Simulation summary

Mg5Pd10Si16 in No. 216, CB electrons | HSE06+SOC | Seebeck coefficient (1e+18 cm⁻³ doping, 900 K): -47 uV/K | Seebeck coefficient (1e+19 cm⁻³ doping, 900 K): -47 uV/K | Seebeck coefficient (1e+20 cm⁻³ doping, 900 K): -48 uV/K | Seebeck coefficient (1e+21 cm⁻³ doping, 900 K): -43 uV/K
CaCuO2 in No. 65, at 300 kelvin | DFT-r2SCAN | cubic anharmonicity of the forces at classical thermal amplitudes as a percentage of the harmonic term: 18 | Γ_4ph as a percentage of Γ_total for heat-carrying phonons: 11 | percentage of lattice thermal conductivity from wave-like tunnelling: 9